First-principles data

We ran DFT (PBEsol) on Ni8Ge5Si3 (Pm) and found that its density of states within about 0.4 eV of the Fermi level is 0.313 states/eV per atom. When the Au<sub>Cu</sub> defect in L10 NiCu (1 out of 16) is calculated with DFT (PBE) (remark: doubtful), the density of states within about 0.4 eV of the Fermi level is 1.101 states/eV per atom. When FeMo<sub>2</sub>Ni<sub>2</sub> (C2/m, no. 12) is calculated with DFT-LDA (remark: not the ground state), the density of states within about 0.4 eV of the Fermi level is 0.904 states/eV per atom, the spin polarisation near the Fermi level is -2.54 % and the largest spin moment on one atom is 1.983 μB. When the neutral v<sub>S</sub> defect (site 1 of 2) in Pt<sub>3</sub>S<sub>2</sub>Se<sub>4</sub> (P3m1, no. 156) (36-atom supercell) is calculated with SCAN, the density of states within about 0.4 eV of the Fermi level is 0.189 states/eV per atom. We ran DFT (PBE) on the neutral La<sub>i</sub> defect in LaNiSi (I4<sub>1</sub>md, no. 109) (30-atom supercell) and found that its density of states within about 0.4 eV of the Fermi level is 0.748 states/eV per atom. When the Sb<sub>Te</sub> defect (site 1 of 3) in MoVSeTe<sub>3</sub> (P3m1, no. 156) (1 out of 12) is calculated with r2SCAN+D3(BJ), the density of states within about 0.4 eV of the Fermi level is 0.458 states/eV per atom, the spin polarisation near the Fermi level is 18.87 %, the net spin moment of the cell is 4.114 μB and the largest spin moment on one atom is 1.253 μB. We ran DFT (r2SCAN) on Fe<sub>6</sub>PtGe (P4/mmm, no. 123) and found that its density of states within about 0.4 eV of the Fermi level is 0.710 states/eV per atom, its spin polarisation near the Fermi level is -54.81 % and its largest spin moment on one atom is 2.959 μB. We ran WC on Mg<sub>2</sub>AuCu<sub>3</sub> (R-3m, no. 166) (-0.75% biaxial epitaxial strain on (0001), i.e. {111} referred to the cubic parent cell) and found that its density of states within about 0.4 eV of the Fermi level is 0.379 states/eV per atom. When the Sn<sub>Ni</sub> defect in NiCuO<sub>4</sub> (Imma, no. 74) (1 out of 4) is calculated with DFT (r2SCAN) (remark: doubtful: a missing or small moment may come from starting with too little spin, or none), the density of states within about 0.4 eV of the Fermi level is 0.537 states/eV per atom. We ran DFT (PBEsol) on the Au<sub>Cu</sub> defect in Cu<sub>2</sub>Al<sub>3</sub> (P-3m1, no. 164) (1 out of 12) and found that its density of states within about 0.4 eV of the Fermi level is 0.266 states/eV per atom. We ran DFT (PBEsol) on the neutral H<sub>i</sub> defect in KCu<sub>4</sub>S<sub>3</sub> (P4/mmm, no. 123) (32-atom supercell) and found that its density of states within about 0.4 eV of the Fermi level is 0.400 states/eV per atom. When Sb substituting for Se in PtSSe (P2/m) (25% Sb) is calculated with PBE+D3(BJ), the density of states within about 0.4 eV of the Fermi level is 0.240 states/eV per atom. When a neutral Mn-on-Co antisite in Ti2MnCo (Fm-3m) (32-atom cell) is calculated with RPBE, the density of states within about 0.4 eV of the Fermi level is 0.581 states/eV per atom. We ran r2SCAN+D4 on the Se<sub>Bi</sub> defect in In<sub>2</sub>BiF (P4/nmm, no. 129) (dopant: Se, 25%) (remark: doubtful) and found that its density of states within about 0.4 eV of the Fermi level is 0.242 states/eV per atom. When the neutral v<sub>O</sub> defect (6-fold site) in BaCaNb<sub>2</sub>O<sub>6</sub> (Amm2, no. 38) (30-atom supercell) is calculated with DFT (PBE), the density of states within about 0.4 eV of the Fermi level is 0.291 states/eV per atom. When PtGe<sub>2</sub> (platinum digermanide) (Pnnm, no. 58) is calculated with vdW-DF-cx, the density of states within about 0.4 eV of the Fermi level is 0.386 states/eV per atom. We ran r2SCAN+rVV10 on ZrTa<sub>2</sub>C<sub>3</sub> (P-3m1, no. 164) and found that its density of states within about 0.4 eV of the Fermi level is 0.277 states/eV per atom. When the neutral v<sub>Al</sub> defect (site 5 of 5) in WMoAl<sub>10</sub> (P312, no. 149) (36-atom supercell) is calculated with DFT (PBE), the density of states within about 0.4 eV of the Fermi level is 0.280 states/eV per atom. When the Cu<sub>Fe</sub> defect (site 1 of 2) in Fe<sub>2</sub>CoNiB<sub>4</sub> (Pm, no. 6) (dopant: Cu, 12.5%) is calculated with DFT (PBEsol), the density of states within about 0.4 eV of the Fermi level is 0.466 states/eV per atom, the spin polarisation near the Fermi level is -7.63 %, the net spin moment of the cell is 0.916 μB and the largest spin moment on one atom is 0.517 μB. When the Zn<sub>Cd</sub> defect in CdSnAs<sub>2</sub> (cadmium tin diarsenide) (R-3m, no. 166) (1 out of 7) is calculated with RPBE, the density of states within about 0.4 eV of the Fermi level is 0.502 states/eV per atom. When the neutral v<sub>N</sub> defect (site 4 of 5) in Ga<sub>6</sub>N<sub>5</sub>As (P3m1, no. 156) (36-atom supercell) is calculated with DFT (PBEsol), the density of states within about 0.4 eV of the Fermi level is 0.179 states/eV per atom. We ran PW91 on Si<sub>4</sub>Ge<sub>3</sub>C (P-43m, no. 215) and found that its density of states within about 0.4 eV of the Fermi level is 0.095 states/eV per atom. We ran revPBE on AlRu (R-3m, no. 166) and found that its density of states within about 0.4 eV of the Fermi level is 0.757 states/eV per atom. When Ba substituting for Sr in β-SrSi2 (I41/amd) (1 in 10) is calculated with rSCAN, the density of states within about 0.4 eV of the Fermi level is 0.290 states/eV per atom. When the neutral v<sub>Pd</sub> defect in MnFePd<sub>6</sub> (Fm-3m, no. 225) (32-atom supercell) is calculated with DFT (PBE), the density of states within about 0.4 eV of the Fermi level is 0.852 states/eV per atom, the spin polarisation near the Fermi level is -28.12 %, the net spin moment of the cell is 35.93 μB and the largest spin moment on one atom is 3.958 μB. We ran DFT (PBE) on a sheet of ReMoW<sub>2</sub>S<sub>8</sub> and found that its density of states within about 0.4 eV of the Fermi level is 0.265 states/eV per atom. We ran revPBE on HfTiZr2Nb2N6 (Amm2) and found that its density of states within about 0.4 eV of the Fermi level is 0.432 states/eV per atom. We ran DFT (PBE) on N substituting for O in delafossite PdCoO2 (R-3m) (1 in 14) (remark: doubtful) and found that its density of states within about 0.4 eV of the Fermi level is 0.430 states/eV per atom. We ran DFT (r2SCAN) on TaSe<sub>2</sub> (tantalum(IV) selenide) (P6<sub>3</sub>/mmc, no. 194) (remark: doubtful) and found that its density of states within about 0.4 eV of the Fermi level is 0.622 states/eV per atom. When the Ga<sub>Si</sub> defect (site 2 of 3) in Ti<sub>4</sub>AlSi<sub>3</sub> (Pm, no. 6) (dopant: Ga, 16.7%) is calculated with DFT (r2SCAN), the density of states within about 0.4 eV of the Fermi level is 0.534 states/eV per atom. We ran DFT (r2SCAN) on the Hf<sub>Y</sub> defect in Ce<sub>2</sub>YO<sub>3</sub> (P-3m1, no. 164) (1 out of 4) (remark: doubtful) and found that its density of states within about 0.4 eV of the Fermi level is 1.133 states/eV per atom. When O substituting for N (next to 6 Nb) in TaNb2N3 (P-6m2) (3.7% O) is calculated with DFT (PBEsol), the density of states within about 0.4 eV of the Fermi level is 0.081 states/eV per atom.